DFT results

RPBE on r2SCAN geometries gives the coherent twin boundary on (112) in W in Im-3m (under 2% compressive biaxial strain in the plane) (remark: not checked against measurements) a planar fault energy of 635 mJ/m².
hybrid DFT (HSE06) gives a tungsten interstitial defect (W_i) in Y3Al5O12 garnet (remark: a lower state may be missing; this method missed its lab check on levels) a zero-phonon line (ZPL) for hole capture at q = +3 of 3.28 eV, a reorganisation energy λ for hole capture by a centre of charge +3 of 1.15 eV, a ⟨ħω⟩ (h⁺ capture, initial q = +3) of 85 meV, a classical barrier for nonradiative hole capture in charge state +3 of 0.99 eV, a luminescence peak if a centre of charge +3 captures a hole radiatively of 2.13 eV and an emission FWHM at room temperature for hole capture in charge state +3 of 0.76 eV.
ωB97M-V//ωB97X-D3(BJ) predicts that dissociative electron ionisation of an isolated WO2(NH2) molecule into WO(NH2)⁺, atomic oxygen and 2 outgoing electrons (remark: not checked against measurements; a ground state's spin is unsure) has a thermochemical onset at 0 K of 15.09 eV.
HSE06-D3//r2SCAN+rVV10 gives NMe3 adsorbed on hydroxylated monoclinic ZrO2(-111), with 4.5 bridging OH per nm² (coverage 0.75 per nm², intact) (remark: not checked against measurements) an adsorption energy, negative when adsorption is favourable of -1.20 eV.